We ran r²SCAN on Mg2Ti4CN [P-3m1] and found that its density of electronic states g(E) within roughly 0.2 eV on either side of the Fermi level is 0.610 states/eV per atom.

When ZrMoGe(001) surface [Pnma] (slab thickness = 8.3 Å) is calculated with r2SCAN+SOC, the density of electronic states g(E) within roughly 0.2 eV on either side of the Fermi level is 0.669 states/eV per atom.

We ran LDA on MoCoNi2Si5(100) surface [Imm2] (slab thickness = 3.8 Å) and found that its density of electronic states g(E) within roughly 0.2 eV on either side of the Fermi level is 0.775 states/eV per atom.

When Sc8Te(10-10) surface [P-62m] (slab thickness = 14.5 Å) is calculated with vdW-DF2, the density of electronic states g(E) within roughly 0.2 eV on either side of the Fermi level is 1.560 states/eV per atom.

When the (10-10) surface of Ca3Sn [P63/m] (12.4 Å film) is calculated with HSEsol, the density of electronic states g(E) within roughly 0.2 eV on either side of the Fermi level is 0.322 states/eV per atom.

When Ta2Co6B [Fm-3m] is calculated with GGA-PBEsol, the density of electronic states g(E) within roughly 0.2 eV on either side of the Fermi level is 0.654 states/eV per atom, the spin polarization near EF is -29.55 %, the G_Hill is 121.8 GPa, the E_Hill is 318.6 GPa, the stiffness matrix element C11 is 424.4 GPa and the stiffness matrix element C12 is 202.4 GPa.

When SrMgAl4(10-10) surface [P6/mmm] (slab thickness = 8.0 Å) is calculated with GGA-PBEsol (remark: doubtful), the density of electronic states g(E) within roughly 0.2 eV on either side of the Fermi level is 0.518 states/eV per atom.

We ran GGA-PBEsol on Zr2CoSi2(010) surface [C2/m] (slab thickness = 3.8 Å) and found that its density of electronic states g(E) within roughly 0.2 eV on either side of the Fermi level is 1.091 states/eV per atom.

We ran HSE on a slab cut parallel to the (10-11) plane of ZrB2 (~13 Å thick, outermost Zr replaced by Hf) and found that its density of electronic states g(E) within roughly 0.2 eV on either side of the Fermi level is 0.150 states/eV per atom.

We ran GGA-PBEsol on the (111) surface of Y6Al2O [Fm-3m] (5.5 Å film) and found that its density of electronic states g(E) within roughly 0.2 eV on either side of the Fermi level is 1.188 states/eV per atom.

When PtTe5 [Cmmm] is calculated with optB86b-vdW, the density of electronic states g(E) within roughly 0.2 eV on either side of the Fermi level is 0.275 states/eV per atom.

We ran r²SCAN on the (110) surface of PtAuAgZn [P4mm] (8.1 Å film) (remark: doubtful) and found that its density of electronic states g(E) within roughly 0.2 eV on either side of the Fermi level is 0.342 states/eV per atom.

We ran HSE on Zr2BTe(11-20) surface [P63/mmc] (slab thickness = 3.6 Å) and found that its density of electronic states g(E) within roughly 0.2 eV on either side of the Fermi level is 0.304 states/eV per atom.

When CaBe2Ge2-type ThCo2P2(100) surface (slab thickness = 4.0 Å) is calculated with GGA-PBEsol (remark: doubtful), the density of electronic states g(E) within roughly 0.2 eV on either side of the Fermi level is 0.353 states/eV per atom.

We ran SCAN+rVV10 on the (110) surface of Mg2Rh3In [P4/mmm] (4.4 Å film) and found that its density of electronic states g(E) within roughly 0.2 eV on either side of the Fermi level is 1.225 states/eV per atom.

When WCr2(001) surface [I4/mmm] (slab thickness = 13.2 Å) is calculated with SCAN+rVV10 (remark: doubtful), the density of electronic states g(E) within roughly 0.2 eV on either side of the Fermi level is 0.434 states/eV per atom, the spin polarization near EF is 12.63 % and the largest local spin magnetic moment μ_spin is 2.500 Bohr magnetons.

When RhCo2(100) surface [P4/nmm] (slab thickness = 5.2 Å) is calculated with AM05, the density of electronic states g(E) within roughly 0.2 eV on either side of the Fermi level is 1.449 states/eV per atom, the spin polarization near EF is -33.55 % and the largest local spin magnetic moment μ_spin is 1.934 Bohr magnetons.

When Y3PTe2(10-10) surface [P-3m1] (slab thickness = 7.1 Å) is calculated with r2SCAN+SOC, the density of electronic states g(E) within roughly 0.2 eV on either side of the Fermi level is 0.669 states/eV per atom.

We ran r²SCAN on Co2PdNi4(11-20) surface [R-3m] (slab thickness = 3.8 Å) and found that its density of electronic states g(E) within roughly 0.2 eV on either side of the Fermi level is 0.997 states/eV per atom, its spin polarization near EF is -66.49 % and its largest local spin magnetic moment μ_spin is 2.154 Bohr magnetons.

When Pt2PdB(100) surface [Cmcm] (slab thickness = 8.4 Å) is calculated with mBEEF, the density of electronic states g(E) within roughly 0.2 eV on either side of the Fermi level is 0.549 states/eV per atom.

When a freestanding sheet of GeSbTe3 [R3m] (2-layer) is calculated with HSE (remark: doubtful), the density of electronic states g(E) within roughly 0.2 eV on either side of the Fermi level is 0.377 states/eV per atom.

We ran HSE on SrMnPdAs2(100) surface [I-4m2] (slab thickness = 4.2 Å) and found that its density of electronic states g(E) within roughly 0.2 eV on either side of the Fermi level is 0.298 states/eV per atom, its spin polarization near EF is -27.02 % and its largest local spin magnetic moment μ_spin is 4.031 Bohr magnetons.

We ran GGA-PBEsol on Ti3B4(100) surface [Immm] (slab thickness = 4.5 Å) and found that its density of electronic states g(E) within roughly 0.2 eV on either side of the Fermi level is 0.705 states/eV per atom.

We ran optB88-vdW on Mg7Sn(100) surface [I4/mmm] (slab thickness = 4.5 Å) (remark: doubtful) and found that its density of electronic states g(E) within roughly 0.2 eV on either side of the Fermi level is 0.726 states/eV per atom.